Computed values

Task: estimate the r2SCAN+U result for cubic langbeinite Tl2Mn2(SO4)3 (remark: the magnetic order is undecided).
Answer: largest local moment 4.31 μB, net magnetization 0.00 T and energy by which FM order is favored over the best competing order -3 meV per magnetic atom

Task: estimate the r2SCAN result for TiMn2 Laves phase.
Answer: largest local moment 2.85 μB, net magnetization 0.00 T and absolute value of the spin polarization at EF 0.00 %